First-principles data

Formula & Symmetry & System & Theory & Electron affinity (EA) [eV] \\
\hline
orthorhombic B1 Na1 O5 U1 & Pbcm & (010) facet, O-terminated, with U beneath, from the bulk band edges & DFT-HSE06 & 3.75 \\
orthorhombic H1 O1 Rb1 & Cmc21 & (130) facet, RbH-terminated, with O beneath, from the bulk band edges & DFT-r2SCAN & -0.82 \\
monoclinic Ag2 O4 Si1 Zn1 & Pc & (10-1) facet, O-terminated, with Ag2ZnSi beneath, from the bulk band edges & DFT-r2SCAN & 5.32 \\
monoclinic Ba1 In1 Nb1 O5 & C2/c & (100) facet, O-terminated, with O and BaInNbO beneath, from the bulk band edges & DFT-r2SCAN & 3.16 \\
orthorhombic Ga2 S3 & Imm2 & (100) facet, Ga2 S3-terminated, with Ga2 S3 beneath, from the bulk band edges & DFT-HSE06 & 3.97 \\
Au2O3 & Fdd2 & (101) surface, ending in O over Au, from the bulk band edges & DFT-r2SCAN & 5.57 \\
monoclinic P3 Sb1 Sn2 Zn2 & C2 & (001) facet, terminated by a half layer of Sb, with Zn beneath, from the bulk band edges & DFT-HSE06 & 3.58 \\
triclinic B4 O12 Sc3 Y1 & P-1 & (010) facet, terminated by 2 O, with YScB2O2 beneath, from the bulk band edges & DFT-HSE06 & 1.76 \\